DFT results

| Compound | System | Theory | Remark | Result |
|---|---|---|---|---|
| Si3Ge in the P-4m2 structure with 2.08% substitution of Si by Bi (7.5×10²⁰ cm⁻³) | ordered alloy, periodic array of neutral dopants, site beside 2 Si and 2 Ge, at the undoped r2SCAN lattice, site symmetry mm2, no spin-orbit coupling | TASK on r2SCAN geometries | not checked against measurements; another form is close in energy, and other methods may prefer it; the sampled k-points may miss some valleys | Fermi level position above the CBM (pristine host, same electron density, compensating jellium) 0.466 eV |
| ZnO:Ti (P63mc, [Ti] = 2.6×10²¹ cm⁻³, 6.25% of Zn sites) | periodic array of neutral dopants, at the undoped r2SCAN lattice, no spin-orbit coupling | LAK on r2SCAN geometries | not checked against measurements; dopant states pin the Fermi level, so the carrier count is an estimate | height of the Fermi level above the conduction band bottom for rigid-band doping of the pure crystal to the same free-electron density 1.628 eV; g(EF) of the undoped host in the rigid-band model at equal electron concentration 3e+21 per eV per cm³ |
| Ia-3 phase of In2O3 in which tungsten substitutes for 6.25% of the indium atoms (1.9×10²¹ dopants per cm³) | periodic array of neutral dopants, site beside 6 O, at the undoped r2SCAN lattice, site symmetry 2, no spin-orbit coupling | LAK on r2SCAN geometries | not checked against measurements; another form is close in energy, and other methods may prefer it | height of the Fermi level above the conduction band bottom for rigid-band doping of the pure crystal to the same free-electron density 1.654 eV; g(EF) of the undoped host in the rigid-band model at equal electron concentration 2.4e+21 per eV per cm³ |
| P-substituted 3C-SiC (F-43m) at a doping level of 1.5×10²¹ atoms/cm³ (3.12% of C lattice positions) | periodic array of neutral dopants, at the undoped r2SCAN lattice, no spin-orbit coupling | LAK on r2SCAN geometries | not checked against measurements | height of the Fermi level above the conduction band bottom for rigid-band doping of the pure crystal to the same free-electron density 0.627 eV; g(EF) of the undoped host in the rigid-band model at equal electron concentration 4e+21 per eV per cm³ |
| P-substituted 3C-SiC (F-43m) at a doping level of 3.0×10²¹ atoms/cm³ (6.25% of C lattice positions) | periodic array of neutral dopants, at the undoped r2SCAN lattice, no spin-orbit coupling | LAK on r2SCAN geometries | not checked against measurements; the Fermi level is uncertain | Fermi level position above the CBM 0.836 eV |
| Sn-substituted GaAs (F-43m, 3.7% Sn occupancy on the Ga site, 8.1×10²⁰ cm⁻³) | periodic array of neutral dopants, at the undoped r2SCAN lattice, no spin-orbit coupling | r²SCAN | not checked against measurements; the sampled k-points may miss some valleys | Fermi level position above the CBM (pristine host, same electron density, compensating jellium) 0.776 eV |
| Si3Ge (P-4m2) with As on 2.08% of the Ge sites (2.5×10²⁰ cm⁻³) | ordered alloy, periodic array of neutral dopants, at the undoped r2SCAN lattice, no spin-orbit coupling | LAK on r2SCAN geometries | not checked against measurements; the sampled k-points may miss some valleys | Fermi level position above the CBM (pristine host, same electron density, compensating jellium) 0.225 eV |
| W-substituted R3m InGaZnO4 (In-site fraction 6.25%, dopant density 7.7×10²⁰ cm⁻³) | crystal with Ga and Zn in separate layers, periodic array of neutral dopants, at the undoped r2SCAN lattice, site symmetry 3m, no spin-orbit coupling | r²SCAN | not checked against measurements; the band is ill-defined, so it's taken as rigid; dopant states pin the Fermi level, so the carrier count is an estimate | Fermi level position above the CBM 0.718 eV |
| Sn-substituted InP (F-43m, 3.7% Sn occupancy on the In site, 7.3×10²⁰ cm⁻³) | periodic array of neutral dopants, at the undoped r2SCAN+rVV10 lattice, no spin-orbit coupling | r²SCAN | not checked against measurements; the Fermi level is uncertain; the sampled k-points may miss some valleys | Fermi level position above the CBM 1.021 eV |
| SiGe (F-43m) with Sb on 3.7% of the Si sites (8.7×10²⁰ cm⁻³) | ordered alloy, periodic array of neutral dopants, at the undoped r2SCAN lattice, no spin-orbit coupling | r²SCAN | not checked against measurements | height of the Fermi level above the conduction band bottom for rigid-band doping of the pure crystal to the same free-electron density 0.260 eV; g(EF) of the undoped host in the rigid-band model at equal electron concentration 5.3e+21 per eV per cm³ |
| Si-substituted GaAs (F-43m, 1.56% Si occupancy on the Ga site, 3.4×10²⁰ cm⁻³) | periodic array of neutral dopants, at the undoped r2SCAN lattice, no spin-orbit coupling | r²SCAN | not checked against measurements; the sampled k-points may miss some valleys | Fermi level position above the CBM (pristine host, same electron density, compensating jellium) 0.623 eV |
| Ge (Fd-3m) with Sb on 1.85% of the Ge sites (8.1×10²⁰ cm⁻³) | periodic array of neutral dopants, at the undoped r2SCAN lattice, no spin-orbit coupling, conduction band edge taken at L | LAK on r2SCAN geometries | not checked against measurements; the sampled k-points may miss some valleys | Fermi level position above the CBM 0.390 eV |
| β-Ga2O3 (C2/m) with Si on 2.5% of the Ga sites (9.5×10²⁰ cm⁻³) | periodic array of neutral dopants, site beside 4 O, at the undoped r2SCAN lattice, no spin-orbit coupling | HSE06 on r2SCAN geometries | not checked against measurements | Fermi level position above the CBM (pristine host, same electron density, compensating jellium) 1.071 eV |
| 4H-SiC (P63mc) doped with 7.6×10²⁰ cm⁻³ P (1.56% of the C sublattice) | periodic array of neutral dopants, site beside 4 Si (hexagonal), at the undoped r2SCAN lattice, site symmetry 3m, no spin-orbit coupling | HSE06 on r2SCAN geometries | not checked against measurements; another form is close in energy, and other methods may prefer it | height of the Fermi level above the conduction band bottom for rigid-band doping of the pure crystal to the same free-electron density 0.288 eV; g(EF) of the undoped host in the rigid-band model at equal electron concentration 5.6e+21 per eV per cm³ |
| Se-substituted InAs (F-43m, 3.7% Se occupancy on the As site, 6.6×10²⁰ cm⁻³) | periodic array of neutral dopants, at the undoped r2SCAN+rVV10 lattice, no spin-orbit coupling | r²SCAN | not checked against measurements; the sampled k-points may miss some valleys | Fermi level position above the CBM (pristine host, same electron density, compensating jellium) 1.343 eV |
| SnO2 (P42/mnm) at a substitutional W doping level of 8.6×10²⁰/cm³ (3.12% of Sn positions) | periodic array of neutral dopants, at the undoped r2SCAN lattice, no spin-orbit coupling | TASK on r2SCAN geometries | not checked against measurements; the Fermi level is uncertain; dopant states pin the Fermi level, so the carrier count is an estimate | Fermi level position above the CBM 0.752 eV |